First-principles data

r2SCAN+rVV10 run on (2×1)-reconstructed Si(100) with each dimer capped by one NH2 and one H (NH2 groups all on the same side of the row), reaction BuSH → SBu* + H* (by S-H scission, opening one of the surface's Si-Si bonds; BuSH = butanethiol), 1.18 nm² periodic slab model finished: final-state (FS) bond length of the new H–Si bond = 1.49 Å, final-state (FS) bond length of the new S–Si bond = 2.14 Å
r2SCAN+rVV10 run on Si(001)-(2×1), bare except at the reaction site, reaction SiH2* → SiH* + H* (decomposition of an adsorbed fragment; the group's H moves to a surface Si atom that is two bonds from its site) bridging the two atoms of one dimer (Si and Ge), 2.36 nm² simulation cell (remark: the path was followed in a higher electronic state) finished: formed H-Si bond length in the final state (FS) = 1.49 Å
r2SCAN+rVV10 run on 4H-SiC(000-1) with single-bilayer steps and hydrogen passivation everywhere but the reaction site, reaction H2(g) + Cl* → H* + HCl(g) (exchange with a surface group; the two bonds swap partners) at a surface Si atom at a step's edge, Si-H at a neighbouring site, 2.62 nm² periodic surface cell finished: formed H-Si bond length in the final state (FS) = 1.50 Å